Computed values

- (1 1 0) Zn2Pt3 surface (P4/mmm), 7.9 Å film: HSE theoretical electronic band gap 0.00 eV
- ScSb5Se6Te3 (Cm): HISS theoretical electronic band gap 1.06 eV
- PtK2Te2 (Immm): PBE0 theoretical electronic band gap 2.16 eV
- (0 0 1) InSeO3F surface (P-1), 19.6 Å film: sX-LDA theoretical electronic band gap 4.18 eV
- (0 1 0) AlIn4AsSb4 surface (Imm2), 9.0 Å film: HSE theoretical electronic band gap 1.21 eV
- CaIr2In7 (I4/mmm), (100) surface, 4.6 Å film: HSE theoretical electronic band gap 0.00 eV
- (1 0 0) Ni3PtFe3Mn surface (Imm2), 8.9 Å film: HISS theoretical electronic band gap 0.00 eV
- Mg2Pd3Sn (P-3m1), (11-20) surface, 11.3 Å film: HSE03 theoretical electronic band gap 0.00 eV
- (1 0 0) AlAg7 surface (I4/mmm), 10.1 Å film: EV93 theoretical electronic band gap 0.00 eV
- Cu2CdO3 (P2/m): GGA-PBEsol (remark: doubtful: it relaxed to a cell whose proportions differ from the given one's by over 8%) theoretical electronic band gap 0.00 eV
- BaPbI (R-3m): HSE03 theoretical electronic band gap 0.00 eV
- ZnAg2La (R-3m): OFR2 theoretical electronic band gap 0.00 eV
- Sc2Cu2Sn (Cmmm), (110) surface, 15.8 Å film: HSE theoretical electronic band gap 0.00 eV
- (11-20) AgLiC2 surface (P-6m2), 9.4 Å film: HSE theoretical electronic band gap 2.65 eV
- (11-20) ZrHfC surface (P3m1), 8.2 Å film: v2-sregTM theoretical electronic band gap 0.00 eV
- (1 1 0) Rh5Fe4Mg surface (P4/mmm), 4.2 Å film: HSE theoretical electronic band gap 0.00 eV
- (1 0 0) ScYAs surface (P4/nmm), 8.1 Å film: HSE theoretical electronic band gap 0.00 eV
- In2Al3P5 (R3m), (11-20) surface, 6.0 Å film: HSE theoretical electronic band gap 1.18 eV
- TlAg2NaSe2 (P-3m1): HISS+SOC theoretical electronic band gap 0.92 eV
- (1 0 0) Ni8PtCo2 surface (C2/m), 12.3 Å film: HSE theoretical electronic band gap 0.00 eV
- Cu2MgSiS3Se (Cm): TASK theoretical electronic band gap 2.76 eV
- (1 1 1) Ni8N surface (Fm-3m), 8.2 Å film: r²SCAN theoretical electronic band gap 0.00 eV
- (0 1 0) BiGa2In6 surface (C2/m), 9.4 Å film: OFR2 theoretical electronic band gap 0.00 eV
- Hf3Zr2N4 (C2/m), (110) surface, 6.0 Å film: GGA-PBEsol theoretical electronic band gap 0.00 eV
- IrB3 (P-6m2): r2SCAN+D3(BJ)+SOC theoretical electronic band gap 0.00 eV
- AgBr, (110) film, about 14 Å thick, with Rb for the outermost Ag: HSEsol theoretical electronic band gap 1.84 eV
- (11-20) InTi4SiC2 surface (P-6m2), 4.6 Å film: r²SCAN theoretical electronic band gap 0.00 eV
- (1 0 0) Ga2CuHf2 surface (P4/mbm), 6.3 Å film: GGA-PBEsol theoretical electronic band gap 0.00 eV
- NbTa5Li2O16 (Pc): DD-RSH-CAM theoretical electronic band gap 6.21 eV
- Bi2Ti6N, film with its surfaces parallel to the (0001) planes, about 14 Å thick (on the ordered crystal's own axes), with Sc for the outermost Bi: PBEsol+DMFT theoretical electronic band gap 0.00 eV
- Hg2AlGa3Se4 (Cm): GGA-PBEsol theoretical electronic band gap 1.19 eV
- GaNiPdMn (I-4m2): HISS theoretical electronic band gap 0.00 eV